Calculated properties

BLYP gives SrBi2 [Cmcm] a theoretical band gap of 0.0 eV.
rev-vdW-DF2 gives ScGe2SbTe5 [P3m1] (-3% biaxial strain in the (0001) plane) a volume of 28 Å³/atom.
SevenNet-l3i5 (machine-learned potential) gives rock salt ScC a volume of 13 Å³/atom.
DFT-PBE gives YScGa4N6 [Cm] (+2.4% biaxial strain in the (001) plane) an electron effective mass of 0.40 m_e.
DFT-PBE predicts that a nanosheet of Sn2NBr (-0.8% uniaxial strain in its plane, at right angles to a shortest lattice vector) has an electron affinity of 4.7 eV.
DFT-PBE predicts that V5GaC2 [I4/mcm] has a volume of 11 Å³/atom.
HSE06@PBE gives CsAg3O2 [P-3m1] (-1.6% biaxial strain in the (0001) plane) a theoretical smallest direct gap of 2.613 eV.
DFT-PBEsol predicts that WGe [P213] has a density of 14.01 g/cm³, a mean distance to the nearest neighbour of 2.488 Å, a lattice constant a of 4.954 Å and a mean distance from the W site to its 13 nearest neighbours of 2.834 Å.
Tersoff (force field) gives Ge3Si [P-4m2] (-3% biaxial strain in the (100) plane, other dimensions held) an energy relative to the unstrained cell of 26.92 meV/atom and a mean in-plane stress, positive in tension of -7.000 GPa.
PET-OMAD-S (machine-learned potential) gives Sn5SeTe4 [I4/mmm] a volume of 30 Å³/atom.
DFT-PBE predicts that Mg3Cu2O5 [I4/mmm] has a lowest optical phonon at the zone centre (negative if imaginary) of 114.1 cm⁻¹.
DFT-PBEsol gives TiSi3C4 [P3m1] a lattice constant a of 3.120 Å, a lattice constant c of 20.73 Å, a density of 3.424 g/cm³, a mean distance to the nearest neighbour of 1.908 Å, a shortest distance from Ti to its first shell of neighbours of 1.962 Å and a longest distance from Ti to its first shell of neighbours of 2.072 Å.